Computed values

When La2Zn3Al intermetallic (No. 8) (in the Y2Zn3Al lattice) is calculated with HISS, the density of electronic states g(E) within roughly 0.2 eV on either side of the Fermi level is 0.537 states/eV per atom.
We ran PBEsol on La3SbTe2 (No. 71) and found that its density of electronic states g(E) within roughly 0.2 eV on either side of the Fermi level is 0.553 states/eV per atom, its modulus of rigidity (Hill average) is 29.36 GPa, its Young's modulus (Voigt–Reuss–Hill average) is 75.81 GPa, its Poisson's ratio νH in the Hill approximation is 0.291, its speed of sound (longitudinal, polycrystalline) is 3.867 km/s and its polycrystalline transverse sound velocity is 2.099 km/s.
When Al2B (aluminum boride) (No. 166) is calculated with r2SCAN, the density of electronic states g(E) within roughly 0.2 eV on either side of the Fermi level is 0.255 states/eV per atom, the polarization-averaged intraband plasma energy is 9.582 eV, the bare in-plane plasma frequency ωp,ab is 9.753 eV, the Drude ħω_p (c-axis component) is 9.231 eV, the direction-averaged ρλ is 7.140 10⁻¹⁶ Ω m² and the (ρλ)_ab is 6.957 10⁻¹⁶ Ω m².
We ran LDA on WRu intermetallic (No. 65) (in the TaRu lattice) and found that its density of electronic states g(E) within roughly 0.2 eV on either side of the Fermi level is 0.517 states/eV per atom and its average band velocity magnitude at EF is 4.403 10⁵ m/s.